[r2SCAN+SOC] HfZr2Se3Te3 (Cm): density of states within about 0.2 eV of the Fermi level = 0.167 states/eV per atom